DFT results

formula  symmetry  system  functional  result  experiment
Cl3FK2Pt  Amm2  -  HSE06  calculated minimum direct band gap 3.43 eV  -
MnOsF6  P-1  -  r²SCAN  max. atomic moment 4.14 μ_B; magnetic polarization J 0.33 T  -
cesium mercury zinc fluoride (Cs2HgZnF6)  R-3m  -  HSE06  calculated minimum direct band gap 4.39 eV  -
CsAcCdTe3  Cmcm  compare: mixture  BEEF-vdW against the same mixture  E(compound) − E(competing-phase mixture) in BEEF-vdW -16 meV/atom  -
As2Si4Te3  P-3  -  r2SCAN+rVV10  modulus of rigidity 12 GPa; Young's modulus (Y) 29 GPa  -
B2BaF2O3  P31m  -  HSE06  net spin moment 0.0 μ_B/atom  -
magnesium zinc beryllium selenide (MgZnBe2Se4)  I-4  -  DD-RSH-CAM with spin-orbit coupling  calculated band gap Eg 4.0 eV  -
CsKAs2O6  C2  -  r²SCAN  D_calc 3.51 g cm⁻³; energy above the convex hull of competing phases 21 meV/atom; cohesive energy Ec 4.08 eV atom⁻¹  -
cadmium iron selenide (CdFe2Se4)  P222  -  r2SCAN+rVV10  D_calc 4.92 g cm⁻³; cohesive energy Ec 3.54 eV atom⁻¹  -
CrSe2  I-42d  -  PBE  max. atomic moment 2.13 μ_B; magnetic polarization J 0.28 T; modulus of the electron spin polarization P(EF) 100 %; magnetic energy difference ΔE = E_other − EFM (lowest-energy other order) 89 meV per magnetic atom  -
potassium osmium oxide (K3Os2O7)  I4/mmm  -  r²SCAN  bulk modulus B 113 GPa  -
potassium rhodium oxide (K9Rh2O9)  C2/m  -  r²SCAN  E_f -1.3 eV atom⁻¹  -
Al2Sb2Te3Zn3  Imm2  -  r2SCAN+rVV10  net spin moment 0.0 μ_B/atom  -
thallium chromium selenide (TlCr3Se5)  C2/m  -  r²SCAN  calculated band gap Eg 0.3 eV  -
Ca-Zn-Sn compound CaZnSn  P6_3mc  -  r²SCAN  bulk modulus B 52 GPa  -
cesium rhenium fluoride (CsReF4)  I4/mcm  -  r2SCAN+rVV10  atomic volume 20 A^3/atom  -
BaReO3Cl3  P21  -  r2SCAN+rVV10  net spin moment 0.0 μ_B/atom  -
nickel cobalt iron selenide (NiCoFe2Se8)  P2  -  r2SCAN+rVV10  D_calc 7.00 g cm⁻³; energy above the convex hull of competing phases 22 meV/atom; cohesive energy Ec 3.77 eV atom⁻¹; DOS at EF 0.17 per eV per atom  -
Pd-Pt-Cu-Ga compound PdPtCuGa  I-4m2  -  r²SCAN  E_f -0.5 eV atom⁻¹  -
wolframite-type NbO4Sc  P2/c  -  PBE  D_calc 4.70 g cm⁻³; energy above the convex hull of competing phases -38 meV/atom; cohesive energy Ec 7.01 eV atom⁻¹  -
scandium cobalt hydride (ScCoH4)  Cmcm  spin-unpolarized  r²SCAN  E_f -0.4 eV atom⁻¹  -
potassium bismuth titanium oxide (KBiTi2O6)  Amm2  spin-unpolarized  r²SCAN  D_calc 5.92 g cm⁻³; cohesive energy Ec 5.62 eV atom⁻¹  K0.5Bi0.5TiO3 (alloy, tetragonal, P4mm): density 5.77 g/cm³ (ceramic, 298 K, X-ray density, powder XRD Rietveld)
CaCuAlP2  P3m1  -  r2SCAN+rVV10  net spin moment 0.0 μ_B/atom  -
lithium copper selenide (LiCu3Se3)  Pmmn  -  r2SCAN+rVV10  calculated band gap Eg 0.0 eV  -
calcium tin nitride (CaSnN2)  R-3m  -  r²SCAN  E_f -0.6 eV atom⁻¹  -
Heusler AlPd2Zr  -  compare: structure  BEEF-vdW against the same structure  BEEF-vdW excess energy over the more stable structure reported for the trial -16 meV/atom  -
LiMn2FeF8  Immm  -  PBE  atomic volume 12 A^3/atom  -
Mg-Pd-Hg-In compound MgPd3HgIn  P3m1  -  r²SCAN  net spin moment 0.0 μ_B/atom  -
cadmium cobalt iron oxide (Cd2CoFeO6)  P-1  -  r2SCAN+U  net spin moment 0.7 μ_B/atom  -
LiAuF4  C2/m  -  r²SCAN  calculated band gap Eg 2.5 eV  -
scandium nickel germanide (Sc2Ni2Ge)  I4/mmm  -  r²SCAN  E_f -0.3 eV atom⁻¹  -
TlPO4  Cmcm  -  r²SCAN  D_calc 6.31 g cm⁻³; energy above the convex hull of competing phases -60 meV/atom; cohesive energy Ec 4.57 eV atom⁻¹  -